First-principles data

We ran MACE-MPA-0 (machine-learned potential) on InPd2SnBi (space group C2/m) and found that its formation energy is -0.4 eV/atom. We ran HSE06+D3(BJ) on TiSnS2Se2 (space group Cm) and found that its formation energy is -0.9 eV/atom. When scandium oxide (Sc3O) (space group R-3c) is calculated with SevenNet-l3i5 (machine-learned potential), the formation energy is -1.6 eV/atom. We ran DFT-PBEsol on Ti10Mn8FeCu intermetallic (space group I4/mmm) and found that its formation energy is -0.3 eV/atom.